* amorphous InGaZnO4, Ga atom (bonded to 5 O and 1 H; to 5 O without the defect; 1.95 Å from the defect) at an O vacancy holding one H (charge -1; as H on metal; the missing O was bonded to 2 Ga and 2 Zn; nearest metals Zn at 2.0 Å, Ga at 2.0 Å, Zn at 2.0 Å, Ga at 2.4 Å and Zn at 3.3 Å): LAK on r2SCAN geometries (remark: such values missed their lab check; a learned potential made the glass; metals trap two of the electrons, and in HSE06 such forms are almost never as stable as charge +1) C_Q(⁷¹Ga) -18.7 MHz
* InP (indium(III) phosphide) (space group F-43m, #216), ordered alloy with C substituting for 1 of 8 In atoms, charge-neutral In₇CP₈ cell with F-43m symmetry, sheared on the (111) plane in the [11-2] direction, remaining stresses relaxed to zero: RPBE shear component of the Cauchy stress at an imposed shear strain of 1.4% 0.29 GPa, shear component of the Cauchy stress at an imposed shear strain of 3.5% 0.69 GPa, shear component of the Cauchy stress at an imposed shear strain of 7% 1.30 GPa, shear component of the Cauchy stress at an imposed shear strain of 10.5% 1.80 GPa, shear component of the Cauchy stress at an imposed shear strain of 14% 2.19 GPa, shear component of the Cauchy stress at an imposed shear strain of 17.5% 2.45 GPa
* gas-phase dissociative ionization e⁻ + MoO2Cl2(OMe2) → MoO2Cl(OMe2) + Cl⁺ + 2 e⁻: PBE0-D3(BJ)//ωB97X-D3(BJ) (remark: not checked against measurements) 0 K thermochemical threshold energy 16.46 eV
* cubic indium sesquioxide, complex formed by a fluorine interstitial and a hydrogen interstitial, charge 0, C1 symmetry, local vibrational mode: the 4th highest of 6, mostly of atoms other than the defect's H and F: DFT (r2SCAN) (remark: its lab check passed, but had no case like this) ¹⁶O → ¹⁸O isotope shift of the harmonic frequency for an O atom 2.44 Å from the defect F atom -25.1 1/cm
* vacancy-compensated Be-doped wurtzite Al₀.₆₇Sc₀.₃₃N (Be on 12.5% of cation sites, vacancies on 4.17% of N sites), zero stress, one Al₂₆Sc₁₆Be₆N₄₆ special quasirandom structure (SQS): r2SCAN+rVV10 mean net Bader charge of Al 2.49 e, mean net Bader charge of Sc 1.88 e, mean net Bader charge of Be 1.72 e, mean net Bader charge of N -2.29 e
* β-Si₃N₄(0001) surface terminated with 6.0 OH nm⁻² and 6.0 NH nm⁻², methoxo(methyl)bis(methylcyclopentadienyl)hafnium adsorbed, 1.50 nm² periodic slab model: transition-state theory on ωB97M-V//r2SCAN+rVV10 (remark: not checked against measurements; the slab has a lower form) Arrhenius activation energy for molecular desorption (250 °C) 1.10 eV, log10 k_des (k_des in s⁻¹) for desorption of the intact molecule at 150 °C 6.6, log10 k_des (k_des in s⁻¹) for desorption of the intact molecule at 250 °C 9.1, log10 k_des (k_des in s⁻¹) for desorption of the intact molecule at 350 °C 10.8, log10 k_des (k_des in s⁻¹) for desorption of the intact molecule at 450 °C 12.0
* gaseous Ta(NtBu)H⁻, doublet, anion of: (tert-butylimido)hydridotantalum: PBE0-D3(BJ)//ωB97X-D3(BJ) quartet-state electronic energy with respect to the doublet state 0.18 eV
* intermediate of the gas-phase silylation WH2Cp2 + SiH4 → WH2(SiH3)Cp + CpH, on the singlet surface, with no reacting bonds present except the existing W–C and the new W–Si: r2SCAN-D4//ωB97X-D3(BJ) (remark: not checked against measurements; strong spin-orbit coupling is left out) H_rel (298 K, separated reactants as zero) 77.5 kJ mol⁻¹
* TaC (space group Fm-3m): optB86b-vdW on r2SCAN geometries E_form (against diamond) -0.70 eV/atom
* reaction [WO(C₆H₄O₂)(OH)₂(H₂O)] + C₆H₆O₂ ⇌ [WO(C₆H₄O₂)(C₆H₅O₂)(OH)] + 2 H₂O in aqueous solution, ligand, in any protonation state: catecholate: ωB97M-V/SMD//B3LYP-D4 with no outer waters (remark: not checked against measurements, and ωB97M-V/SMD's mean absolute error on binding constants is 8.1 log units) log K at 25 °C 0.3, standard-state reaction Gibbs free energy (25 °C) -1.5 kJ mol⁻¹
* Si(110) terminated with 1 ML H (one per top Si atom) and loaded with 4.8 HF/nm², reaction HF(g) → HF(surface, split or whole), in-plane supercell area: 1.25 nm2: HSE06//r2SCAN+rVV10 (remark: r2SCAN+rVV10 missed its lab check on metals; a rebuilt layer, which a real surface needn't reach) average reaction energy from zero to this coverage -0.97 eV, mean reaction energy between 3.2 nm⁻² and this coverage -1.19 eV
* organosilicate glass (SiCOH) with two methyl groups to three Si (modelled as Si27C18O45H54), reaction Si-O + H2S → Si-SH + H-O of one molecule with one Si-O bond, at one 1.63 Å bond picked as typical, with the attacked Si bonded to 3 O and 1 C, and the leaving O to 2 Si at an angle of 148° to the bond: r2SCAN on r2SCAN+rVV10 geometries (remark: not checked against measurements; the glass is a bond-switching model) reactant complex energy with respect to the isolated molecule and the empty glass 0.27 eV
* OH-terminated amorphous HfO₂ (6.7 OH nm⁻²), reaction [CHO2]* + HfCl4 → Cl* + [CHO2]HfCl3* at a full inhibitor layer of HCOOH (bound by HCOOH + OH* → CHO2* + H2O; 6.7 per nm²), less one molecule per cell,, 1.19 nm² periodic slab model: ωB97M-V//r2SCAN+rVV10 (remark: not checked against measurements; from a constrained structure, not a true saddle; one patch of a glass that a learned potential made) TS energy relative to separated reactants -1.13 eV, reaction barrier from the adsorbed state 0.25 eV
* β-gallia, lithium-for-gallium substitution, on Ga bonded to 6 O at 2.00 Å on average, magnetization 1 μB per cell at charge -1 and 0 μB per cell at charge -2, not the lowest-energy form at charge -1: hybrid DFT (HSE06) (remark: other motions may carry the capture; the carrier moves to other atoms on the way, and a lower barrier may exist; the host also self-traps holes; such barriers missed their lab check, and real ones can be far lower) hole capture barrier from Marcus theory (initial charge state -2) 0.03 eV
* surface reaction Al(C₂H₅)₂(acac)(ads) → Al(C₂H₅)₂(ads) + acac(ads) on Al/Ni-terminated NiAl(110), acac: acetylacetonate: harmonic transition-state theory on optB88-vdW//rev-vdW-DF2 (remark: the same calculation in rev-vdW-DF2 missed its lab check on barriers; DFT didn't follow the whole path) log10(k_1/s⁻¹), forward step, T = 200 °C 1.8, log10(k_1/s⁻¹), forward step, T = 300 °C 4.0, log10(k_1/s⁻¹), forward step, T = 400 °C 5.5, log10 of the reverse rate coefficient in s⁻¹ per surface site at 300 °C, for unit coverages of the reacting species 3.9, reactive sticking coefficient at 300 °C (log10) -7.0
* gas-phase reaction HfCpCl3 + SiH3NHSiH3 → Hf(N(SiH3)2)Cl3 + CpH, second reactant: a molecular model of an imide bridge; surface modeled: silicon nitride: transition-state theory with Eckart tunneling on ωB97M-V//ωB97X-D3(BJ) (remark: not checked against measurements; another of the model's groups binds in the highest saddle, which may lie too low) log10(k_∞/k_coll) at 100 °C -24.2, log10(k_∞/k_coll) at 200 °C -20.7, log10(k_∞/k_coll) at 300 °C -18.3, log10(k_∞/k_coll) at 400 °C -16.6
* Mo(NMe2)4 adsorbed on TiN(111), with a full layer of O in the places of the next N, and H on one O in three, coverage 1.08 per nm², intact: vdW-DF2 (remark: not checked against measurements; an idealized termination; at best metastable, as a reacted form is lower in r2SCAN+rVV10) binding energy to the surface (negative if bound) -1.01 eV
* rock-salt Al₀.₇₅Sc₀.₂₅N co-doped with 2.08 at.% Zn and 2.08 at.% Si (cation basis), zero stress, one Al₃₄Sc₁₂SiZnN₄₈ special quasirandom structure (SQS): DFT (PBEsol) (remark: the same calculation in r2SCAN+rVV10 missed its lab check) relative energy (wurtzite phase = 0) 95.3 meV per formula unit
* one rhodium atom on an unsupported, defect-free monolayer of InSe, in its adsorbed configuration: r2SCAN+rVV10 (remark: this method missed its lab check) d_⊥ from the sheet mid-plane 2.71 Å
* the reaction CCHCH(O)CH2CC* + O* → CCCH2CH(O)CC* + OH* on W(110): optB88-vdW//rev-vdW-DF2 (remark: not checked against measurements) reaction energy at infinite separation of the adsorbed species 1.16 eV
* w-CoO(0001) with a bridging OH density of 5.7 × 10¹⁴ cm⁻² (Co native oxide model), reaction Ru(tmm)(CO)3 → Ru(tmm)(CO)2* + CO (Ru(tmm)(CO)3 = tricarbonyl(trimethylenemethane)ruthenium) at a full inhibitor layer of acetic acid (bound by AcOH + OH* → C2H3O2* + H2O; 5.7 per nm²), less one molecule per cell,, in-plane cell area 1.40 nm², pressure of the gas 10 Pa: transition-state theory on optB88-vdW//r2SCAN+rVV10 (remark: not checked against measurements; this method nearly closes the oxide's gap; with estimated vibrations) log10 of the rate constant from the adsorbed state in s⁻¹ at 250 °C -7.0
* CaF2 (space group Fm-3m), interstitial P, in the lowest form on its migration path: DFT (r2SCAN) (remark: a rival form or path lies close; not checked against measurements) trace of the relaxation volume tensor for q = -1, E_F at the VBM 35.8 Å^3, relaxation volume ΔV_rel of the -1 charge state, Fermi energy at the conduction band edge 25.1 Å^3
* wurtzite Zn0.67Mg0.33O with Be on 8.33% of the cation sites, stress-free, one quasi-random Zn28Mg16Be4O48 cell, single domain: DFT-LDA (remark: the same calculation in r2SCAN+rVV10 missed its lab check) piezoelectric charge coefficient (d33) 14.1 pm/V, piezoelectric charge coefficient (d31) -6.5 pm/V, piezoelectric charge coefficient (d15) -10.3 pm/V, effective thin-film piezoelectric constant d33,f, clamped in plane, along c 6.97 pm/V
* Hf₀.₅Zr₀.₅O₂ (Pca2₁) doped with Ti at 12.5% of the cation sublattice, (001) film, ε_xx = ε_yy = +2%, single SQS cell (Hf₁₄Zr₁₄Ti₄O₆₄): r2SCAN+rVV10 (remark: not checked against measurements) ε_r^S (static, mean) 35.0, out-of-plane static dielectric constant at fixed strain 39.2, direction-averaged optical permittivity 5.08, low-frequency dielectric constant along [100], the long axis, at constant strain 24.0, static dielectric constant along b at fixed strain 41.7, low-frequency dielectric constant along [001], the polar axis, at constant strain 39.2